Calculated properties

Crystal & Space group & Case & Theory & Result \\
\hline
(110)-oriented Hf$_{5}$TaFe$_{4}$ surface & P4/mmm & slab thickness = 8.8 Å & SOGGA & average DOS within approximately ±0.2 eV of the Fermi level 0.986 states/eV per atom \\
Sc$_{5}$SiSe$_{4}$ & - & slab cut parallel to the (100) plane, slab thickness ca. 9 Å, Miller indices {310} referred to the underlying cubic lattice & hybrid DFT (HSE06) & average DOS within approximately ±0.2 eV of the Fermi level 0.369 states/eV per atom \\
(100)-oriented Co$_{2}$NiAl surface & I-4m2 & slab thickness = 7.3 Å & mBEEF & average DOS within approximately ±0.2 eV of the Fermi level 0.600 states/eV per atom; degree of spin polarisation around E$_{F}$ -41.69 %; highest spin magnetic moment among all atomic sites 1.889 μ_B \\
(001)-oriented Nb$_{2}$Mo surface & I4/mmm & slab thickness = 4.9 Å & DFT (LDA) & average DOS within approximately ±0.2 eV of the Fermi level 0.870 states/eV per atom \\
(10-10)-oriented Sc$_{3}$RhAl$_{3}$Si$_{2}$ surface & P-62m & slab thickness = 5.7 Å & DFT (r2SCAN) & average DOS within approximately ±0.2 eV of the Fermi level 0.484 states/eV per atom \\
Mg3ZnIn & C2/m & (100) surface, 10.0 Å film & SCAN+rVV10 & average DOS within approximately ±0.2 eV of the Fermi level 0.359 states/eV per atom \\
(010)-oriented Ta$_{10}$Nb$_{3}$ surface & P-1 & slab thickness = 10.8 Å & DFT (PBEsol) & average DOS within approximately ±0.2 eV of the Fermi level 1.238 states/eV per atom \\
(010)-oriented BiMnSe$_{3}$ surface & P2$_{1}$/m & slab thickness = 12.7 Å & DFT (PBEsol) & average DOS within approximately ±0.2 eV of the Fermi level 0.442 states/eV per atom; degree of spin polarisation around E$_{F}$ -9.24 %; highest spin magnetic moment among all atomic sites 2.996 μ_B \\
ScZrGe & P4/nmm & - & GAM & average DOS within approximately ±0.2 eV of the Fermi level 0.865 states/eV per atom \\
(10-10)-oriented Sc$_{3}$RhPd$_{2}$Ga$_{3}$ surface & P-62m & slab thickness = 19.0 Å & DFT (r2SCAN) & average DOS within approximately ±0.2 eV of the Fermi level 0.622 states/eV per atom \\
NbW2Mo & Immm & (010) surface, 4.5 Å film & AM05 & average DOS within approximately ±0.2 eV of the Fermi level 1.184 states/eV per atom \\
BaCuSn & C2/m & - & rMS-RPBEl & average DOS within approximately ±0.2 eV of the Fermi level 0.584 states/eV per atom \\